First-principles data

PET-OMat-S (machine-learned potential) run on tetragonal GaAgTe₂ (space group I4̄2d), (110) facet, 8.9 Å thick layer finished: surface energy = 0.22 J/m²